First-principles data

## orthorhombic SnZnCo in Amm2, orthorhombic
PBEsol+DMFT results
calculated band gap: 0.0 eV

## tetragonal SnPt4Sr2GeSi2 in P-4m2, tetragonal, m/n superlattice, m = 1, n = 1
DFT-HSE06 results
calculated band gap: 0.0 eV

## ZnSnO3, sheet, two layers, turned 180°, O over a deeper O
HSE06+D3(BJ) results
calculated band gap: 0.3 eV

## hexagonal Au4PdSr in P-6m2, hexagonal
DFT-HSE06 results
calculated band gap: 0.0 eV

## trigonal Ag2Y2SiGe in P-3m1, trigonal, m/n superlattice, m = 2, n = 2
HISS results
calculated band gap: 0.0 eV

## orthorhombic TiZrSi in Pma2, orthorhombic, m/n superlattice, m = 2, n = 2
DFT-PBEsol results
calculated band gap: 0.0 eV

## tetragonal GaAlZnLaGe in P4mm, tetragonal, m/n superlattice, m = 2, n = 2
DFT-r2SCAN results
calculated band gap: 0.0 eV

## hexagonal HfTi3 in P6_3/mmc, hexagonal
DFT (LDA) results
calculated band gap: 0.0 eV

## rhombohedral IrRuGaTi in R-3m, rhombohedral, m/n superlattice, m = 4, n = 4
vdW-DF2 results
calculated band gap: 0.0 eV

## rhombohedral Sc4SbAsS2 in R-3m, rhombohedral, m/n superlattice, m = 1, n = 1
HSE12s results
calculated band gap: 0.0 eV

## tetragonal Ni6PtMn in P4/mmm, tetragonal, m/n superlattice, m = 1, n = 1
DFT-r2SCAN results
calculated band gap: 0.0 eV

## β-PbO in Pbcm
rev-vdW-DF2 results
calculated band gap: 2.0 eV
experiment: band gap 2.7 eV (orthorhombic, indirect)

## CoCu2 in Cmcm
SCAN+rVV10 results
calculated band gap: 0.0 eV

## MgRu2CoC in P4/mmm
PBEsol+DMFT results
calculated band gap: 0.0 eV

## cubic Co4NbLu in F-43m, cubic
WC results
calculated band gap: 0.0 eV

## A-type lutetium sesquioxide
DFT-PBEsol results
calculated band gap: 3.8 eV
experiment: Lu2O3 (Ia-3): band gap 5.5 eV